crystal & space group & method & result \\
\hline
Ni$_4$TeO$_8$ & C2/m & DFT-r2SCAN & maximum atomic magnetic moment μ$_{max}$ 1.61 μ_B; J$_s$ 0.17 T; energy gain of the FM state over the most stable alternative spin configuration -42 meV per magnetic atom \\
Cs$_2$TlCuF$_6$ & Fm$\bar{3}$m & DFT-PBE & maximum atomic magnetic moment μ$_{max}$ 0.94 μ_B; J$_s$ 0.00 T; energy gain of the FM state over the most stable alternative spin configuration -84 meV per magnetic atom \\
YRu3Ga2 & P6/mmm & DFT-r2SCAN & maximum atomic magnetic moment μ$_{max}$ 0.89 μ_B; J$_s$ 0.28 T; spin polarization ratio at the Fermi energy (absolute value) 11 %; energy gain of the FM state over the most stable alternative spin configuration 14 meV per magnetic atom \\
CoCu$_4$ & R$\bar{3}$m & DFT-r2SCAN & maximum atomic magnetic moment μ$_{max}$ 1.96 μ_B; J$_s$ 0.37 T; spin polarization ratio at the Fermi energy (absolute value) 31 %; energy gain of the FM state over the most stable alternative spin configuration 4 meV per magnetic atom \\